Computed values

Ti(CH3NCH2) adsorbed on N/Ti-terminated TiN(100) by optB88-vdW//rev-vdW-DF2 (remark: the same calculation in rev-vdW-DF2 missed its lab check) -> formation energy ΔEf with respect to solid titanium and gaseous CH4, NH3 and H2 2.40 eV
IrAl (Pm-3m, no. 221), free-standing wire, 0.96 nm across and running along [111],, 28-atom Al14Ir14 repeat unit by RPBE on rescaled r2SCAN geometries (remark: this method missed its lab check on elements' work functions) -> WF 4.73 eV
the aqueous cleavage of the W-O bond of WO2(OH)-OWO2OH (a cluster model of WO3) by acetic acid, 3 further explicit waters, etchant at 1 mol/L, a path on which the metal first binds the new group by B3LYP-D4/C-PCM (remark: this method missed its lab check; rough, as its top isn't a saddle; the metal has fewer neighbors than in many solids, so may react far more easily than its film; the metal may hold too few waters; ωB97M-V's barriers on metals are below measured ones; forms with a further bridge, which can be much lower, were left out) -> increase in Gibbs energy at 25 °C across the pair of points setting the barrier in ωB97M-V 51.1 kJ/mol
underdense amorphous InGaZnO4 of density 4.75 g/cm³, 12 O atoms (those within 4 Å of the defect) at an O vacancy (charge +2; the missing O was bonded to 2 In and 1 Ga; nearest metals Ga at 1.7 Å, In at 2.5 Å, In at 2.7 Å, Zn at 3.1 Å and In at 3.4 Å) by r2SCAN meta-GGA (remark: not checked against measurements; a learned potential made the glass; without the cell's charged background, about 0.2 eV higher per unit of positive charge) -> average initial-state O 1s BE shift vs. the same atoms in the defect-free cell 0.21 eV
reaction Ru(cymene)(chd)(g) + 32 O3(g) → Ru(s) + 16 CO2(g) + 11 H2(g) + 32 O2(g), chd: 1,3-cyclohexadiene, cymene: p-cymene by rev-vdW-DF2 (remark: this method missed its lab check, putting depositions too far uphill) -> E_elec(products) − E_elec(reactants) -103.76 eV, reaction Gibbs energy at 200 °C with all gaseous species at partial pressures of 1 bar -122.15 eV, reaction Gibbs energy at 300 °C with all gaseous species at partial pressures of 1 bar -125.68 eV, reaction Gibbs energy at 400 °C with all gaseous species at partial pressures of 1 bar -129.17 eV
tetragonal MgF2, Zn_i, atoms exchanged with reservoirs of the pure elements by HSE06 hybrid DFT (remark: a lower state may be missing; the guest may have taken a host atom's site; not checked against measurements) -> formation energy with the Fermi level at midgap 2.17 eV, preferred defect charge q with the electron chemical potential at mid-gap 2 e, formation energy in the +2 charge state with the Fermi level at the valence band maximum -7.30 eV
P42/nmc-phase ZrO2 with 12.5% Gd and 6.25% Si cation substitution, compensated by vacancies on 3.12% of the O sites, zero stress, one Zr26Gd4Si2O62 special quasirandom structure (SQS) by r2SCAN meta-GGA (remark: the same calculation in r2SCAN+rVV10 missed its lab check; the polar phase is strongly distorted; the tetragonal cell is distorted, and is tetragonal only on average) -> E − E_Pca2_1 -61.4 meV per formula unit
HfO2 (Pca2_1, no. 29), B_Hf by r2SCAN with HSE06 band edges + a polaron self-interaction correction (remark: a charge may not be stable; the host's gap may be too narrow; the carriers probably lie mostly on the host's atoms; this method missed its lab check) -> (+1/0) CTL above the VBM 0.98 eV, (+1/0) CTL below the CBM 5.10 eV, (0/-1) CTL above the VBM 1.18 eV, (0/-1) CTL below the CBM 4.91 eV
isolated neutral N–Hg atom pair, lowest electronic state found, head-on collision, vs. center-of-mass energy by scalar-relativistic ωB97M-V (remark: not checked against measurements) -> distance of closest approach r0 at E = 1 eV 1.884 Å, distance of closest approach r0 at E = 3 eV 1.637 Å, distance of closest approach r0 at E = 10 eV 1.379 Å, distance of closest approach r0 at E = 30 eV 1.152 Å, distance of closest approach r0 at E = 100 eV 0.900 Å, distance of closest approach r0 at E = 300 eV 0.687 Å
polar dissociation of an isolated BOF2 molecule to BOF⁺ and F⁻ by electron impact by ωB97M-V//ωB97X-D3(BJ) (remark: not checked against measurements) -> reaction threshold energy from thermochemistry at 0 K 12.73 eV
amorphous In2O3, O atom (bonded to 4 In at 2.10 to 2.21 Å) (the higher in coupling of 2 such), defect-free, melt-quenched sample 4 by r2SCAN with semicore states (remark: such values missed their lab check; a learned potential made the glass) -> electric quadrupole coupling constant C_Q of the O-17 nucleus -1.21 MHz
dissociative ionization of gaseous W(O)H into WH + O⁺ + 2 e⁻ by electron impact by r2SCAN-D4//ωB97X-D3(BJ) (remark: not checked against measurements) -> reaction threshold energy from thermochemistry at 0 K 20.91 eV
adsorbate-free GaAs(110), reaction As2(g) → As2* (adsorption of a growth species), A = 1.35 nm² per surface cell by HSE06-D3(BJ)//r2SCAN+rVV10 (remark: not checked against measurements) -> reaction energy for adsorption (negative if exothermic) -1.59 eV
Ge in place of Al at the 180° domain wall on (11-20) in wurtzite AlN, the armchair inversion boundary, charge +1, one defect per 107 Å² of wall, wall moving held flat by HSE06 on r2SCAN+rVV10 geometries (remark: not checked against measurements) -> activation energy for motion of an equal area of pristine domain wall 2.017 eV
V_O defect in the interface region of a-HfO2 on a-In3GaZn2O8, site with 2 Hf and 1 Zn neighbors in amorphous HfO2, 0.1 Å away from interface 1 by HISS (remark: one site in one model; one charge is only metastable; not converged with the cell's size; a lower structure may be missing; the same calculation in HSE06 missed its lab check) -> trap energy ET − EV for the +2/0 transition, with respect to the a-In3GaZn2O8 valence band 4.03 eV
formation of SiH2I* and an adsorbed iodine atom from SiH2I2* on silicon-terminated C49-type TiSi2(021) (Miller indices for a < c < b) by harmonic transition-state theory on RPBE//rev-vdW-DF2 (remark: it probably has a faster way to split; the saddle is mainly another motion than the bond's breaking; further bonds break past the saddle; the reactant is unbound in this method, so this means little) -> log10(k1/s⁻¹), forward step, T = 200 °C 9.5, log10(k1/s⁻¹), forward step, T = 300 °C 9.9, log10(k1/s⁻¹), forward step, T = 400 °C 10.2